When Mn$_2$Ni [I4$_1$/amd, #141] is calculated with DFT (r2SCAN), the imaginary part of the interband dielectric function at 0.5 eV is 39, the imaginary part of the interband dielectric function at 0.75 eV is 32, the imaginary part of the interband dielectric function at 1 eV is 28, the imaginary part of the interband dielectric function at 1.25 eV is 27, the imaginary part of the interband dielectric function at 1.5 eV is 26 and the imaginary part of the interband dielectric function at 2 eV is 32.
We ran DFT (r2SCAN) on Ba$_2$RhAuZn$_6$ [Fm$\bar{3}$m, #225] and found that its imaginary part of the interband dielectric function at 0.5 eV is 11, its imaginary part of the interband dielectric function at 0.75 eV is 31, its imaginary part of the interband dielectric function at 1 eV is 11, its imaginary part of the interband dielectric function at 1.25 eV is 4.6, its imaginary part of the interband dielectric function at 1.5 eV is 7.1 and its imaginary part of the interband dielectric function at 2 eV is 15.
We ran DFT (r2SCAN) on La$_2$ScPt$_3$Ge$_4$ [P$\bar{4}$m2, #115] and found that its imaginary part of the interband dielectric function at 3 eV is 12 and its imaginary part of the interband dielectric function at 5 eV is 8.6.
When Sr3Zn2Si3 [Cmcm] is calculated with DFT (r2SCAN), the imaginary part of the interband dielectric function at 0.5 eV is 14, the imaginary part of the interband dielectric function at 0.75 eV is 17, the imaginary part of the interband dielectric function at 1 eV is 16, the imaginary part of the interband dielectric function at 1.25 eV is 12, the imaginary part of the interband dielectric function at 1.5 eV is 13 and the imaginary part of the interband dielectric function at 2 eV is 13.
We ran DFT (r2SCAN) on NbRh$_6$Zn$_5$ [Cmmm, #65] and found that its imaginary part of the interband dielectric function at 3 eV is 19 and its imaginary part of the interband dielectric function at 5 eV is 8.2.
When Ag$_4$ZnGa$_4$ [I4/mmm, #139] is calculated with DFT (r2SCAN), the imaginary part of the interband dielectric function at 0.5 eV is 100, the imaginary part of the interband dielectric function at 0.75 eV is 106, the imaginary part of the interband dielectric function at 1 eV is 80, the imaginary part of the interband dielectric function at 1.25 eV is 59, the imaginary part of the interband dielectric function at 1.5 eV is 46 and the imaginary part of the interband dielectric function at 2 eV is 22.
We ran DFT (r2SCAN) on BaIn$_2$GaGe [Imm2, #44] and found that its imaginary part of the interband dielectric function at 0.5 eV is 38, its imaginary part of the interband dielectric function at 0.75 eV is 41, its imaginary part of the interband dielectric function at 1 eV is 33, its imaginary part of the interband dielectric function at 1.25 eV is 29, its imaginary part of the interband dielectric function at 1.5 eV is 27 and its imaginary part of the interband dielectric function at 2 eV is 25.
We ran DFT (r2SCAN) on La$_4$AgGa$_2$ [R$\bar{3}$m, #166] and found that its imaginary part of the interband dielectric function at 3 eV is 11 and its imaginary part of the interband dielectric function at 5 eV is 6.4.
We ran DFT (r2SCAN) on Ta5Mo4Cr [P4/mmm] and found that its imaginary part of the interband dielectric function at 3 eV is 20 and its imaginary part of the interband dielectric function at 5 eV is 18.
We ran DFT (r2SCAN) on TiZnAl [P$\bar{6}$m2, #187] and found that its imaginary part of the interband dielectric function at 0.5 eV is 34, its imaginary part of the interband dielectric function at 0.75 eV is 34, its imaginary part of the interband dielectric function at 1 eV is 31, its imaginary part of the interband dielectric function at 1.25 eV is 25, its imaginary part of the interband dielectric function at 1.5 eV is 21 and its imaginary part of the interband dielectric function at 2 eV is 15.
When BaBiAs [P2$_1$/m, #11] is calculated with r2SCAN+rVV10, the imaginary part of the interband dielectric function at 3 eV is 7.1 and the imaginary part of the interband dielectric function at 5 eV is 7.3.
When MgZnGa14 [Cmmm] is calculated with DFT (r2SCAN), the imaginary part of the interband dielectric function at 3 eV is 4.9 and the imaginary part of the interband dielectric function at 5 eV is 1.0.